Crystal & Space group & measured & Functional & Calculated density [g/cm³] & Energy relative to competing phases [meV per atom] & Cohesive energy [eV/atom] \\
\hline
tetragonal SrZrO3 & P4/mbm & SrZrO3 (Pnma): density = 5.48 g/cm³ & r2SCAN meta-GGA & 5.40 & 17 & 6.78 \\